DFT results

ZnSrOSe (P63mc) | a learned potential, on slabs that it relaxed and DFT didn't | weighted surface energy ⟨γ⟩ from the Wulff construction (slabs optimised with an ML potential, not with DFT) 0.79 J/m^2 | area fraction of the dominant facet family in the Wulff shape (MLIP-relaxed slabs, no DFT relaxation) 60 % | equilibrium crystal shape (ECS) flatness (slabs relaxed by ML potential, not DFT) 1 | Wulff shape elongation (MLIP-relaxed slabs, no DFT relaxation) 2.5 | equilibrium morphology sphericity (slabs optimised by ML potential, not by DFT) 0.85